First-principles data

AgGa₄PdTi₂ in Amm2, no. 38 by revTPSS => electronic density of states near the Fermi level (within about 0.2 eV) 0.706 states/eV per atom
Ag₂GeLaSb in P4/nmm, no. 129 by LDA => electronic density of states near the Fermi level (within about 0.2 eV) 0.186 states/eV per atom
O₆Pt₃Tc in Cmmm, no. 65, (010) biaxial strain, ε = +3% by rev-vdW-DF2 => electronic density of states near the Fermi level (within about 0.2 eV) 0.453 states/eV per atom, E_strained − E_unstrained 21.06 meV/atom, mean in-plane stress σ∥ (positive = tensile) 9.828 GPa
Au₂GaMg in P6₃/mmc, no. 194 by PBEsol => electronic density of states near the Fermi level (within about 0.2 eV) 0.223 states/eV per atom